DFT results

Within PBE, MgFeO2 (R-3m) (under uniaxial strain of +1% in the [1-100] direction) is found to have a net spin moment of 1.00 Bohr magnetons per atom. CaFe2Ga3 (Cmcm) was studied in PBE, where its net spin moment equals 0.00 Bohr magnetons per atom. Within HSE06, a 2D sheet of VTe2 is found to have a net spin moment of 0.45 Bohr magnetons per atom. La2ScTiO6 (P4/mmm) (under an applied pressure of 3 GPa) was studied in r2SCAN (remark: doubtful), where its net spin moment equals 0.09 Bohr magnetons per atom. Within TPSS, NbMn2 (P63/mmc) is found to have a net spin moment of 0.37 Bohr magnetons per atom. In experiments on unstrained PdFe (disordered fcc, Fm-3m), the saturation moment per atom is 1.5 μB (298 K, atomically disordered). PdFe (P4/mmm) (lattice parameters set to NiFe values) was studied in PW91, where its net spin moment equals 1.51 Bohr magnetons per atom. C14 ZrMn2 (P63/mmc) (under uniaxial strain of +0.75% in the [11-20] direction) was studied in PBEsol, where its net spin moment equals 0.32 Bohr magnetons per atom. Within PBE, FeCoB (Fmmm) (under +4.5% shear between [010] and [100]) is found to have a net spin moment of 1.00 Bohr magnetons per atom.